First-principles data

We ran DD-r2SCAN on technetium on the silicon site (Tc(Si)) in 4H-SiC [P63mc, no. 186] (lowest-energy configuration for each charge state) (remark: not checked against measurements) and found that its relaxation volume (charge +1, Fermi level at the valence band top) is 5.3 Å³, its relaxation volume (charge +1, Fermi level at the conduction band bottom) is 5.8 Å³, its slope of the formation energy with tensile biaxial strain in the (001) plane (charge +1, Fermi level at the valence band top) is -196 meV/% and its slope of the formation energy with tensile strain under uniaxial stress along [100] (charge +1, Fermi level at the valence band top) is -78 meV/%.
We ran r2SCAN-D4//ωB97X-D3(BJ) on gaseous (SiCl3)2O (name: hexachlorodisiloxane) and found that its adiabatic ionization energy is 10.57 eV.
We ran ωB97X-D3(BJ) on gaseous AlH3(NH3)⁺ (doublet, cation of: amminetrihydridoaluminium) and found that its highest Hirshfeld spin population on one lone H on the central Al is 0.32 and its Hirshfeld spin population on the ammine ligand is 0.02.
We ran r2SCAN on polar orthorhombic (Pca21) Hf0.5Zr0.5O2 with Er on 6.25% of the cation sites and compensating vacancies on 1.56% of the O sites ((001) film at +2% biaxial strain, one quasi-random Hf15Zr15Er2O63 cell, single domain, axis 1 the long one and 3 along the polarization as counted from fluorite) (remark: not checked against measurements) and found that its piezoelectric constant e33 is -1.91 C/m², its piezoelectric constant e31 is -3.10 C/m², its piezoelectric constant e32 is -1.95 C/m², its piezoelectric constant e15 is -0.59 C/m² and its piezoelectric constant e24 is 0.42 C/m².
When an Al_Zr–V_O pair at the 180° domain wall lying in the (010) plane of the polar o-phase (Pca2₁) of ZrO2 (with tetragonal displacements inverted across the wall and no slip of the polar layers, giving local Pbca order, defect associate of charge +1 occupying (0, 0, 0) and (0.25, -0.25, 0.25) in reduced coordinates of the nonpolar parent, 3-fold coordinated oxygen site, 54 Å² of wall per associate) is calculated with r2SCAN on r2SCAN+rVV10 geometries (remark: not checked against measurements; uncorrected for its images' field, which can attract the wall), the binding energy to the wall (positive if they attract) is -0.003 eV and the size of its energy difference between the two domains is 0.000 eV.
When SiO on the silicon-terminated PtSi(011) surface, Miller index referred to axes b < a < c is calculated with rev-vdW-DF2, the zero-point energy change on adsorption is 0.05 eV, the net Bader charge on the adsorbate is -0.41 e, the work function change on adsorption (one adsorbate per 1.58 nm²) is 0.01 eV and the highest harmonic wavenumber of the adsorbate is 658 cm-1.
We ran r2SCAN+rVV10//rev-vdW-DF2 on H loss from cyclo[C(CH2CH3)(O)CCHCHCH]* to the surface, giving cyclo[C(CH2CH3)(O)CCCHCH]* + H*, on Ru(10-15) (remark: the same calculation in rev-vdW-DF2 missed its lab check) and found that its activation barrier from the adsorbed reactant is 0.47 eV.
When titanium on the zinc site (Ti(Zn)) in ZnTe is calculated with r2SCAN+rVV10 with HSE06 band edges (remark: such peaks were too low in GaN; this method missed its lab check on levels), the emission peak if radiative (electron capture at charge +1) is 1.38 eV.
When the reaction N (adatom) + Si (top layer) → N (top layer) + Si (adatom) (an adatom's exchange into the top layer) on clean Si(001)-2x1 with its in-plane lattice constant changed by −1.5% (slab model with a 2.29 nm² lateral cell) is calculated with HSE06-D3(BJ)//r2SCAN+rVV10 (remark: not checked against measurements), the activation barrier is 1.05 eV, the reverse barrier is 0.47 eV and the overall barrier (largest rise from any state to a later one) is 1.05 eV.
We ran RPBE + defect scattering theory on magnesium on the aluminum site (Mg(Al)) in CuAl2 [I4/mcm, no. 140] (remark: not checked against measurements) and found that its residual resistivity in the dilute limit (averaged over directions) is 2.23 μΩ cm per at.%.
When the first intermediate in the aqueous cleavage of the Si-N bond of Si(NHSiH3)2(OH)-NHSiH3 (a cluster model of silicon nitride) by water (helped by NH4⁺) (3 further explicit waters, etchant at 1 mol/L, associative path; at this point: adduct) is calculated with ωB97M-V/SMD//B3LYP-D4, the Si-N Wiberg bond order (bond to the leaving group) is 0.76, the intrinsic atomic orbital charge on the central Si is 1.75 e and the intrinsic atomic orbital charge on the leaving N is -1.17 e.
When acetylacetone (enol) adsorbed on Si0.5Ge0.5(100), with OH on each dimer's Si and H on its Ge, on alternate sides of the row (coverage 0.82 per nm², reacted: 1 of its O on 1 Si, 1 of its C on 1 Ge, inserted into a surface bond, and in the surface 1 Ge-Si bond opened) is calculated with rev-vdW-DF2//r2SCAN+rVV10 (remark: not checked against measurements; one random arrangement of the alloy; other products may be lower), the reactive adsorption energy from the gas (negative if exothermic) is -0.80 eV.
When the reaction [C6H4N3]* + MoO2Cl2 → Cl* + [C6H4N3]MoO2Cl at a full inhibitor layer of benzotriazole (bound by benzotriazole + OH* → C6H4N3* + H2O; 2.1 per nm²), less one molecule per cell, on amorphous SiO2 with 4.1 OH per nm² (1.45 nm² cell) is calculated with ωB97M-V//r2SCAN+rVV10 (remark: not checked against measurements; one patch of a glass that a learned potential made; the reference layer relaxed to a lower form; the separated products may be too high; the slab has a lower form), the reaction energy (from the separated reactants to the separated products) is 0.79 eV.
We ran HSE06-D3(BJ)//r2SCAN+rVV10 with a ωB97M-V cluster correction on the etch step (*N)2(*NH)SiF + HCl(g) → (*N)(*NH)SiClF + *NH (HCl breaking the Si-N back bond (to *N)) on β-Si3N4(0001) (OH: 6.0 nm⁻², NH: 6.0 nm⁻²) (simulation box with 1.50 nm² in-plane area) (remark: r2SCAN+rVV10 missed its lab check on barriers; the surface is metastable, as it has a lower form) and found that its activation barrier (from the adsorbed state) is 1.54 eV, its transition-state energy (relative to the separated reactants) is 1.27 eV, its reverse barrier (from an intermediate) is 0.18 eV and its overall barrier (largest rise from any state to a later one) is 1.54 eV.
When the reaction Cl* + H* → HCl(g) (recombinative desorption) at the two atoms of the upper terrace's last dimer (Si-Cl and Si-H) on 2×1-reconstructed Si(001) with rebonded SB steps and no spectator adsorbates (slab model with a 4.73 nm² lateral cell) is calculated with r2SCAN+rVV10 (remark: not checked against measurements; a structure isn't fully relaxed; the steps were kept buckled, though a level form with spins is lower in some methods), the reaction energy (to the adsorbed products, before desorption) is 2.72 eV.
When the reaction O-H* + O-AlMeCl* → (O)2AlCl* + CH4 (later ligand exchange; following O-H* + AlMe2Cl → O-AlMeCl* + CH4; the grafted Al is bonded to one O and two OH of the surface) on (0001)-oriented α-Al2O3 with a hydroxylated surface, 15.3 bridge-bonded OH per nm² (slab model with a 1.37 nm² lateral cell) is calculated with transition-state theory on rev-vdW-DF2//r2SCAN+rVV10 (remark: r2SCAN+rVV10 missed its lab check on barriers), the log10 of the rate constant of crossing the barrier in s⁻¹ (100 °C) is 6.7, the log10 of the rate constant of crossing the barrier in s⁻¹ (200 °C) is 8.0, the log10 of the rate constant of crossing the barrier in s⁻¹ (300 °C) is 8.8 and the log10 of the rate constant of crossing the barrier in s⁻¹ (400 °C) is 9.4.
When tetragonal (P42/nmc) ZrO2 with Be on 6.25% of the cation sites and compensating vacancies on 3.12% of the O sites (stress-free, one quasi-random Zr30Be2O62 cell) is calculated with r2SCAN+rVV10 (remark: not checked against measurements), the shortest edge of the pseudocubic cell is 5.069 Å, the middle edge of the pseudocubic cell is 5.075 Å and the longest edge of the pseudocubic cell is 5.166 Å.
When dicarbonyl(methylcyclopentadienyl)(nitrosyl)molybdenum adsorbed on O-terminated TiN(111) with 1 ML O on the sites of the next N layer and H on 1/3 of the O atoms (0.93 nm² of surface per supercell) is calculated with transition-state theory on r2SCAN+rVV10 (remark: not checked against measurements), the Arrhenius activation energy of molecular desorption (250 °C) is 0.82 eV, the log10 of the prefactor of molecular desorption in s⁻¹ (250 °C) is 18.1, the log10 of the rate constant of molecular desorption in s⁻¹ (150 °C) is 8.4, the log10 of the rate constant of molecular desorption in s⁻¹ (250 °C) is 10.3, the log10 of the rate constant of molecular desorption in s⁻¹ (350 °C) is 11.5 and the log10 of the rate constant of molecular desorption in s⁻¹ (450 °C) is 12.4.
When the 11 O atoms (those within 4 Å of the defect) at an O vacancy (charge +2; the missing O was bonded to 2 In and 2 Zn; nearest metals In at 2.4 Å, Zn at 2.7 Å, In at 2.8 Å, Zn at 3.2 Å and In at 3.6 Å) in amorphous oxide with a metal composition of In:Ga:Zn = 2:1:2 is calculated with r2SCAN (remark: not checked against measurements; a learned potential made the glass; includes a lasting rearrangement of the glass; without the cell's charged background, about 0.2 eV higher per unit of positive charge), the mean initial-state O 1s binding-energy shift (relative to the same atoms without the defect) is 0.06 eV.
When the gas-phase ion-pair formation e⁻ + AlF3(OMe2) → AlF3⁻ + Me2O⁺ + e⁻ is calculated with PBE0-D3(BJ)//ωB97X-D3(BJ) (remark: not checked against measurements), the thermochemical threshold energy at 0 K is 10.00 eV.
When interstitial molecular O2 in amorphous indium zinc oxide (In:Zn = 5:1) (at a site beside a void where it rests at charge 0 as a triplet O2 molecule, with O bonded to In at 2.65 Å, and O bonded to In at 2.54 Å, Fermi level at the conduction band minimum, against O2 gas) is calculated with DD-PBE0 (remark: a learned potential made the glass; not checked against measurements, and a related check on crystals missed; without dispersion; one site in one model), the formation energy (charge 0) is 1.09 eV, the formation energy (charge -1) is 0.05 eV and the formation energy (charge -2) is 0.11 eV.
When yttrium on the zirconium site (Y(Zr)) in monoclinic ZrO2 (best-case growth conditions for incorporation, μ_Y = -8.3 eV and μ_Zr = -9.04 eV with the elemental standard states as zero) is calculated with r2SCAN with HSE06 band edges (remark: not checked against measurements), the formation energy with Fermi level at valence band top (charge -1) is 2.72 eV and the formation energy with Fermi level in mid gap is 0.12 eV.
We ran r2SCAN+rVV10 on r2SCAN geometries on an extra Mg atom in methyl-doped organosilicate glass (SiCOH) at one CH3 to three Si (net charge +2, Fermi energy at midgap, cell average over ground-state sites) (remark: not checked against measurements; the glass is a bond-switching model) and found that its solution energy (against bulk Mg) is 0.25 eV and its solution energy (against a free Mg atom) is -1.56 eV.
We ran HISS on V_O+2H near the interface of a-SiO2 on a-InGaZnO4 (model 2) (1.7 Å from interface 1 on the amorphous SiO2 side) (remark: one site in one model; the passivant doesn't stay bonded at the defect; includes a wider rearrangement of the stack; an unsure charge correction; its depth differs with its charge; the same calculation in HSE06 missed its lab check) and found that its transition level above valence band of amorphous InGaZnO4 (+4/0) is 2.85 eV.